Calculations on the adsorbed acetylacetonato complex Rh(C₂H₄)(acac) on Rh(111) (acac: acetylacetonate) with rev-vdW-DF2 yield a shortest bond from adsorbate Rh to surface Rh of 2.46 Å, a shortest bond from adsorbate C to surface Rh of 2.12 Å, a shortest bond from adsorbate O to surface Rh of 2.16 Å, a Rh-C bond length within the adsorbate of 2.07 Å, a longest C-C bond length within the adsorbate of 1.51 Å and a longest Rh-O bond length within the adsorbate of 2.15 Å.